Calculated properties

According to PBEsol on r2SCAN+rVV10 geometries, a free-standing (001) film of 6 cation layers cut from polar orthorhombic (Pca21) HfO2 (polar axis c, with 1 H2O taken up on each face per 26 Å² cell, faces named by its polarization as cut) (remark: not checked against measurements; the film left that phase as it relaxed, and what it became depends on the search) has a surface excess energy per unit area relative to the parent crystal and gaseous H₂O at 0 K, averaged over both sides of 0.646 J m⁻² and a ΔE vs. bulk m-phase (P21/c) and free H₂O at 0 K of 236.1 meV per cation.
According to one-shot HSE06 on r2SCAN+rVV10 orbitals and geometries, a free-standing (111) slab of polar orthorhombic (Pca21) Hf₀.₅Zr₀.₅O₂ with 5 cation layers (polarization along c, alternating Hf and Zr planes, 2 F⁻ adsorbed on the positive surface and as many O replaced by F on the negative surface per 45 Å² cell) (remark: not checked against measurements; includes the effect of the field from its faces' net charge; it may have no barrier to the lower form; only metastable) has a slab excess energy over the bulk crystal and isolated HF and H₂O at 0 K, divided by the combined area of both faces of 0.486 J m⁻², a total energy referenced to the monoclinic (P21/c) bulk crystal and isolated HF and H₂O at T = 0 K of 203.7 meV per cation and a reaction energy per pair of surface charges added to the bare film, consuming HF and releasing H₂O (negative = favorable) of -2.294 eV.
At the PBEsol on r2SCAN+rVV10 geometries level, an unsupported 6-cation-layer ZrO₂ (001) slab cleaved from the tetragonal P42/nmc phase (planes indexed in a 3.6 Å × 3.6 Å × 5.2 Å cell, no surface passivation, after in-plane cell relaxation, using pre-relaxation areas) (remark: not checked against measurements; the film left that phase as it relaxed, and what it became depends on the search) shows a slab energy in excess of the bulk crystal divided by the total area of both surfaces of 0.937 J m⁻², an E_rel (reference: bulk monoclinic P21/c) of 330.6 meV per cation and a magnitude of the vacuum-level offset between the two faces of 0.00 eV.
According to r2SCAN+rVV10, an isolated AlN(0001) slab of 2 cation planes built from the P6_3mc wurtzite phase (2×2 cell, with 1 × (N³⁻ added on the positive face and N³⁻ taken off on the negative face) per 33 Å² cell, faces named by its polarization as cut) (remark: not checked against measurements; unsure, as the film's gap is nearly or fully closed in r2SCAN+rVV10; the film left that phase as it relaxed, and what it became depends on the search; the phase may yet survive in DFT) has a slab energy in excess of the bulk crystal divided by the total area of both surfaces of 3.431 J m⁻², an excess energy over wurtzite bulk (P63mc) of 1784.4 meV per cation and a ΔE_vac (P+ surface minus P− surface) of 0.50 eV.